DFT results

Ta6C5N (Amm2); vdW-DF-C09 (remark: doubtful: it includes the strain energy of another functional's geometry); energy of mixing from TaN and TaC in the P-62m structure: -20.50 meV/atom
Ta₆CN₅ (Amm2, #38); OFR2 (remark: doubtful: it includes the strain energy of another functional's geometry); energy of mixing from TaN and TaC in the P-62m structure: -49.77 meV/atom